Calculated properties

At the LDA level, cubic K2LiRhH6 (Fm-3m) shows an electron effective mass of 0.64 m_0.
According to PBEsol+SOC, cubic KTlCl2 (Fm-3m) has an electron effective mass of 0.56 m_0.
At the r2SCAN+D3(BJ) level, trigonal RbScHgBr6 (P312) shows an electron effective mass of 0.73 m_0.
According to PBEsol, monoclinic Al2Ga3N3As2 (C2) has an electron effective mass of 0.12 m_0.
According to r²SCAN, monoclinic Ag4Si2SeSTe4 (Cm) has an electron effective mass of 0.15 m_0.
According to EV93, Nb2CoIrPb2 (P-4m2) has an electron effective mass of 0.32 m_0.
At the AM05 level, tetragonal Hf2ZrSnO8 (P-42m) shows an electron effective mass of 0.88 m_0.
According to r2SCAN+rVV10, orthorhombic CsPb2Cl5 (Immm) has an electron effective mass of 0.44 m_0.